Calculated properties

We ran r2SCAN ΔSCF on a Ga atom (neighbours O at 1.81, 1.82 and 1.85 Å; H at 1.65 Å; nearest metal In at 3.21 Å; 1.65 Å from the defect) at an O vacancy holding one H (charge +1; as H on metal; the missing O was bonded to 2 In and 1 Ga; nearest metals Ga at 1.9 Å, In at 2.1 Å, In at 2.7 Å, In at 3.3 Å and In at 3.5 Å) in amorphous In-Ga oxide (In:Ga = 2:1) (remark: not checked against measurements; a learned potential made the glass; without the cell's charged background, about 0.2 eV higher per unit of positive charge) and found that its core-level Ga 2p binding-energy shift (relative to its element's mean in the defect-free film) is 0.08 eV.

We ran r2SCAN+rVV10 on the reaction Si-O + CH3OH → Si-OCH3 + H-O of one molecule with one Si-O bond in organosilicate glass (SiCOH) with one methyl group to each Si (modelled as Si22C22O33H66) (at one 1.63 Å bond picked as typical, with the attacked Si bonded to 3 O and 1 C, and the leaving O to 2 Si at an angle of 130° to the bond, in the product) (remark: the glass is a bond-switching model) and found that its Bader charge of the attacked Si is 3.15 e, its Bader charge of the leaving O is -1.47 e, its Bader charge of the molecule's O is -1.38 e and its Bader charge of the transferred H is 0.64 e.

When a C atom (in C12H30N4W; bonded to 3 H and C; one of 6 alike) of reacted W(NtBu)2(NMe2)2 (split into C10H24N3W (on N and Ta) and C2H6N (on Ta)) on distorted form of the adsorbate-free c-TaN(100) surface (surface concentration Γ = 0.65 nm⁻²) is calculated with r2SCAN ΔSCF on r2SCAN+rVV10 geometries (remark: not checked against measurements; the thin slab distorts; the surface is metastable, as it has a lower form; the slab is probably too thin, so it may be 0.4 eV off; other products may be lower; the hole is probably overscreened in this small cell), the core-level C 1s binding-energy shift (relative to C bonded to 3 H and C in gaseous W(NtBu)2(NMe2)2, after adding the adsorbate-free surface's work function) is -1.08 eV and the final-state (screening) part of the C 1s shift (relative to C bonded to 3 H and C in gaseous W(NtBu)2(NMe2)2, after adding the adsorbate-free surface's work function) is -1.72 eV.

When an O atom (bonded to 2 Ga and 2 Zn; 3.75 Å from the defect) at interstitial H (charge -1; as a hydroxyl; nearest metals Zn at 2.2 Å, Zn at 2.4 Å, Ga at 2.5 Å, Ga at 3.0 Å and Ga at 3.0 Å) in amorphous GaZnO_x (Ga/Zn = 1/1) is calculated with r2SCAN (remark: not checked against measurements; a learned potential made the glass; metals trap two of the electrons; includes a lasting rearrangement of the glass; without the cell's charged background, about 0.2 eV higher per unit of positive charge; with the core hole its sign may differ), the initial-state O 1s binding-energy shift (relative to its element's mean in the defect-free film) is 0.30 eV and the initial-state O 1s binding-energy shift (relative to the same atom without the defect) is 0.14 eV.

We ran rev-vdW-DF2 on the band of the Si-O stretch of OH bonded to Si (mixed with the bend of OH bonded to Si; motion of the slab's own bonds; the lower in wavenumber of 2 such; one mode per cell) at the reacting site before the step O-MoCl4* + N2H4 → O-MoCl3(NHNH2)* + HCl (earlier: MoCl5 binds at O-H and loses Cl as HCl) on α-cristobalite SiO2(101) with 4.9 single silanols per nm² (1.6 nm² cell) (remark: not checked against measurements) and found that its infrared intensity (per cell, field normal to the surface) is 11 km/mol.

When W on Ga's site with added H near the interface of amorphous Al2O3 on β-Ga2O3(-201) (7.0 Å into the β-Ga2O3 from interface 1) is calculated with HSE06 (remark: one site in one model), the net spin moment (charge state 0) is 2 μB and the largest Hirshfeld spin of one atom, on W (charge state 0) is 1.58 μB.

When vacancy-mediated aluminum diffusion in ruthenium silicide (RuSi) (Pm3̄m) (substitutional on the Ru site, paired with V_Ru) is calculated with RPBE on r2SCAN geometries (remark: not checked against measurements; may not be converged with the cell's size), the solute-vacancy binding energy (positive if they attract) is 0.21 eV.

We ran HSE06 on Cl_O-Ca_Al in α-Al₂O₃ (R3̄c) (charge-state-specific ground-state geometry) (remark: the supercell may bias an open shell's anisotropy; not checked against measurements) and found that its slope of the formation energy with tensile biaxial strain in the (001) plane (charge +1, Fermi level at the valence band top) is -540 meV/%, its slope of the formation energy with tensile strain under uniaxial stress along [100] (charge +1, Fermi level at the valence band top, minimum over orientations) is -231 meV/% and its slope of the formation energy with tensile strain under uniaxial stress along [100] (charge +1, Fermi level at the valence band top, maximum over orientations) is -140 meV/%.

When Pt(CH₃)F₅(ads) → PtF₅(ads) + CH₃(ads) on Pt(111) is calculated with r2SCAN+rVV10//rev-vdW-DF2 (remark: this method puts whole depositions too far uphill), the reaction energy (each species adsorbed separately) is -0.01 eV.

When adsorbed CH₂ on Mo(110) with preadsorbed CH₂CHCH₂ at 2.7 per nm² (1.12 nm² surface supercell) is calculated with rev-vdW-DF2, the net Bader charge on the adsorbate is -0.83 e, the work function change on adsorption is -0.08 eV and the highest harmonic wavenumber of the adsorbate is 2950 cm-1.

When gaseous VH(vinyl)3 (name: hydridotrivinylvanadium) is calculated with binary-encounter-Bethe (BEB) theory on G0W0 levels//ωB97X-D3(BJ) (remark: not checked against measurements), the peak total electron-impact ionization cross section is 21.1 Å² and the electron energy at the peak of the ionization cross section is 72 eV.

When an Al atom (bonded to 4 O at 1.76 to 2.04 Å and 1 N at 1.85 Å; bonded to the added N; 2.6 Å into the amorphous Al2O3 from the electrode's outer plane) at N on O's site (1.0 Å outside the electrode's outer plane) in a stack of amorphous Al2O3 between Mo(110) electrodes with 6.2 more O per nm² is calculated with LAK ΔSCF on r2SCAN geometries (remark: atoms' shifts narrowly missed their lab check; one small model of the interface; the stack has a lower, rebuilt form; includes a wider rearrangement of the stack; atoms move off their sites; the oxide's binding energies are probably too high), the core-level Al 2p binding energy (from the Fermi level, calibrated to one measured line) is 74.25 eV.

When the gas-phase reaction ReMe(CO)5 → Re(CO)5 + Me is calculated with a collision-limit estimate on ωB97M-V//PBE0-D3(BJ) (remark: not checked against measurements), the log10 of an upper bound on the high-pressure rate constant in s⁻¹ (200 °C) is -8.7, the log10 of an upper bound on the high-pressure rate constant in s⁻¹ (300 °C) is -4.0 and the log10 of an upper bound on the high-pressure rate constant in s⁻¹ (400 °C) is -0.8.

We ran r2SCAN+rVV10 on P_Bi in rhombohedral Bi₂Se₃ (R3̄m) and found that its distance from the P atom to its nearest neighbour, Se (charge 0) is 2.35 Å and its displacement of the P atom from the lattice site (charge 0) is 0.26 Å.

We ran r2SCAN on a Zn atom (bonded to 4 O; 3.85 Å from the defect) at interstitial H (charge -1; as a hydroxyl; nearest metals Zn at 2.5 Å, Zn at 2.5 Å, Zn at 2.5 Å, Zn at 2.8 Å and Ga at 3.2 Å) in a-In–Ga–Zn–O with cation ratio In:Ga:Zn = 1:1:4 (remark: such values missed their lab check; a learned potential made the glass; it may ionize in a larger cell; metals trap two of the electrons, and in HSE06 such forms are almost never as stable as charge +1) and found that its quadrupole coupling C_Q of ⁶⁷Zn is 20.8 MHz and its field-gradient asymmetry η is 0.68.

We ran r2SCAN on HSE06 geometries on Sn_Ga-Fe_Ga in wurtzite GaN (charge +1, spin 5/2, about Cs symmetry, nucleus: Ga with 4 N at 1.92 to 1.97 Å, 3.23 Å from the atom with the most spin, mean of 2 alike) (remark: the isotropic part lacks core polarization; in a test radical the isotropic part was over 25% off the all-electron value) and found that its isotropic ⁶⁹Ga hyperfine coupling a is 8.33 MHz and its axial ⁶⁹Ga hyperfine coupling b (A∥ = a + 2b) is 1.14 MHz.

We ran RPBE ΔSCF on r2SCAN+rVV10 geometries on a surface Al atom (bonded to 3 Al, and to O, C and W of the adsorbate; 0.9 Å above the adsorbate-free surface's top heavy atom) beside reacted W(CO)6 (split into C6O5W (on Al) and O (on Al)) on pristine aluminum (111) substrate (surface concentration Γ = 0.91 nm⁻²) (remark: its lab check passed, but had no case like this; other products may be lower) and found that its core-level Al 2p3/2 binding energy (from the Fermi level, calibrated to one measured line) is 72.99 eV and its core-level Al 2p3/2 binding-energy shift (relative to the substrate's own line) is 0.34 eV.

We ran r2SCAN (VASP) on interstitial Li atom at a coherent twin interface on the (111) plane of Si (Fd3̄m) (charge state +1, relative to its most stable bulk site) (remark: not checked against measurements) and found that its site energy (0.0 Å from the fault's middle, beside 6 Si) is -0.133 eV, its site energy (2.8 Å from the fault's middle, beside 4 Si) is -0.014 eV, its site energy (3.5 Å from the fault's middle, beside 4 Si) is -0.009 eV and its site energy (4.7 Å from the fault's middle, beside 6 Si) is 0.679 eV.

When Cuᵢ in B1 MgO (charge state +2, 1 unpaired electron) is calculated with HSE06 (remark: its small supercell probably lowers the symmetry), the distance from Cu to O (the 2 nearest O) is 1.79 Å, the distance from Cu to O (the 3rd nearest O) is 1.96 Å, the distance from Cu to O (the 4th nearest O) is 1.99 Å, the distance from Cu to Mg (the nearest Mg) is 2.17 Å, the distance from Cu to Mg (the 2nd nearest Mg) is 2.19 Å and the distance from Cu to Mg (the 3rd to 4th nearest Mg) is 2.32 Å.

When the V_C–N complex in vanadium aluminum carbide (V₂AlC) (P6₃/mmc) (N coordinated by 6 V) is calculated with r2SCAN (remark: rough, from a coarse k-mesh), the relaxation volume is -1.4 Å³.

We ran r2SCAN on a Ga atom (with a share of the trapped electrons; neighbours O at 1.86, 1.87 and 1.92 Å; nearest metal Zn at 2.62 Å; 1.54 Å from the defect) at an O vacancy (charge 0; the missing O was bonded to 2 Ga and 1 Zn; nearest metals Ga at 1.5 Å, Ga at 1.5 Å, Zn at 2.0 Å, Ga at 2.9 Å and Zn at 3.5 Å) in a-In–Ga–Zn–O with cation ratio In:Ga:Zn = 1:3:2 (remark: not checked against measurements; a learned potential made the glass; with the core hole its sign may differ) and found that its initial-state Ga 1s binding-energy shift (relative to its element's mean in the defect-free film) is 0.59 eV and its initial-state Ga 1s binding-energy shift (relative to the same atom without the defect) is 0.39 eV.

We ran harmonic transition-state theory on r2SCAN+rVV10//rev-vdW-DF2 on the formation of SiH₃SiH₂* and H* from Si₂H₆* on the Co/Si-terminated CoSi(100) slab with PF₃ preadsorbed at a surface density of 4.3 nm⁻² (1.17 nm² surface supercell) (remark: the same calculation in rev-vdW-DF2 missed its lab check on clean surfaces' barriers; the slab's lower magnetic state isn't used) and found that its log10 of the forward rate constant in s⁻¹ (200 °C) is 12.1, its log10 of the forward rate constant in s⁻¹ (300 °C) is 12.2, its log10 of the forward rate constant in s⁻¹ (400 °C) is 12.3, its log10 of the backward rate constant in s⁻¹ (300 °C, per site at unit coverages) is 11.2 and its log10 of the reaction probability per collision from the gas (300 °C, if the layer doesn't block it) is 0.0.

We ran HSE06 ΔSCF on r2SCAN+rVV10 geometries on a surface N atom (bonded to 3 Al, and to Zn of the adsorbate; level with the adsorbate-free surface's top heavy atom) beside the adsorbed product of the step ZnEt2 → ZnEt* + Et* on bare (101̄0) face of AlN (surface concentration Γ = 1.08 nm⁻²) (remark: its lab check passed, but had no case like this; the product may have lower forms) and found that its core-level N 1s binding energy (from the vacuum level of the adsorbate-free surface, calibrated to one measured line) is 401.15 eV and its core-level N 1s binding-energy shift (relative to the substrate's own line) is 0.03 eV.

When Er on C's site in Si2CN4 (Aea2) is calculated with G0W0 from r2SCAN + r2SCAN relaxation energies (remark: the host's gap may be too narrow; the carriers may be the host's own; not converged with the cell's size; not checked against measurements; 4f levels left out), the transition level above valence band (0/-1) is 3.28 eV.

When wz-GaN:Zn,W with 12.5% Zn and 4.17% W as percentages of all cation sites (fully relaxed, one Ga₄₀Zn₆W₂N₄₈ SQS, uniform switching through the layered hexagonal (P6_3/mmc) structure) is calculated with r2SCAN+rVV10 (remark: not checked against measurements), the switching barrier is 368.7 meV per formula unit, the energy of the reversed state relative to the start, with the dopants left in place is 4.5 meV per formula unit and the spontaneous polarization (half the charge switched along c) is 131.8 μC/cm².

We ran RPBE//rev-vdW-DF2 on the reaction Ni(tmeda)(C2H5)Cl* → Ni(tmeda)(C2H4)Cl* + H* on Al-terminated Ni2Al3(10-11) (tmeda: tetramethylethylenediamine) (remark: a bond is so stretched that an adsorbate may be little more than its pieces; a pose with a barely broken bond is lower; further bonds break past the saddle) and found that its activation barrier from the adsorbed reactant is 1.58 eV.

We ran RPBE//rev-vdW-DF2 on the surface reaction SiH₂I₂* → SiHI₂* + H* on silicon-terminated tetragonal WSi₂(112) precovered with 4.0 N(CH₃)₂/nm² (1.24 nm² surface supercell) (remark: the barrier may be too low, as DFT didn't follow the whole path) and found that its reverse activation barrier from the separately adsorbed products is 0.33 eV and its energy of the transition state relative to the gas-phase reactant is 1.40 eV.

When the equilibrium [Ca(C₆H₅O₇)(H₂O)₅]⁻ ⇌ [Ca(C₆H₅O₇)(OH)(H₂O)₃]²⁻ + H₂O + H⁺ in aqueous solution (ligand, in any protonation state: citrate) is calculated with ωB97M-V/C-PCM//B3LYP-D4 with no outer waters and a literature proton hydration energy (remark: the same calculation in ωB97M-V/SMD missed its lab check), the pKa at 25 °C is 16.9.

We ran r2SCAN-D4//ωB97X-D3(BJ) on the gas-phase protolysis Ru(CH3)Cp(CO)2 + CH3CH2OH → Ru(CH3CH2O)Cp(CO)2 + CH4 (remark: the same calculation in ωB97M-V missed its lab check on activation energies) and found that its activation enthalpy at 298 K (from separated reactants, singlet path) is 173.0 kJ/mol.

When vanadium interstitial migration in molybdenum silicide (MoSi₂) (I4/mmm) is calculated with RPBE on r2SCAN geometries (remark: not checked against measurements), the migration barrier (within the (001) plane) is 0.76 eV and the migration barrier (in all three dimensions) is 1.99 eV.

When In migration by the interstitial mechanism in zinc-blende GaP (F-43m) (path: the lowest for long-range travel, charge +1) is calculated with r2SCAN (remark: a rival form or path lies close; not checked against measurements), the lowest principal value of the saddle's elastic dipole less the ground state's orientation average (positive if it expands the crystal) is -4.7 eV, the middle principal value of the saddle's elastic dipole less the ground state's orientation average (positive if it expands the crystal) is -3.5 eV and the highest principal value of the saddle's elastic dipole less the ground state's orientation average (positive if it expands the crystal) is 7.6 eV.

We ran r2SCAN on V_Se-O_Se in 2H-Se₂W (2H polytype, at the measured lattice, charge 0, C3v symmetry, local vibrational mode: the highest of 2) and found that its share of the mode's kinetic energy (on the defect's O) is 0.93, its share of the mode's kinetic energy (on a W 2.05 Å from the defect's O, the highest in share of 3 such) is 0.02, its share of the mode's kinetic energy (on a W 2.05 Å from the defect's O, the 2nd highest in share of 3 such) is 0.02, its share of the mode's kinetic energy (on a W 2.05 Å from the defect's O, the 3rd highest in share of 3 such) is 0.02 and its angle of the motion from the c axis (for the defect's O) is 0 degrees.